Simulation summary

Compound, Space group, Case, Method, Remark, Result
Au, "Fm-3m, cubic", "freestanding (100) thin film (t = 0.62 nm), number of atomic layers N = 3", PBEsol on rescaled r²SCAN geometries, this method missed its lab check on elements' work functions, WF 5.27 eV
Al3Sc, Pm-3m, "free-standing 1.89 nm thick (111) film, 8 atomic layers, with 3.5 N atoms/nm² adsorbed in an ordered layer on the top face", DFT-r2SCAN, this method missed its lab check on elements' work functions, (Φ_top + Φ_bottom)/2 4.56 eV
NiSi, "Pnma, orthorhombic", "freestanding (010) thin film (t = 1.17 nm), 7 atomic layers thick, top surface covered by an ordered nitrogen overlayer at 3.5 atoms nm⁻²", DFT-r2SCAN, this method missed its lab check on elements' work functions, (Φ_top + Φ_bottom)/2 4.74 eV
bare Ru(0001), -, "inhibitor layer of hexafluoroacetylacetone (enol) (bound by Hhfac → C5HO2F6* + ½ H2), 1.57 nm² cell, 0.6 molecules per nm²", r²SCAN+rVV10, -, work function (WF) 5.33 eV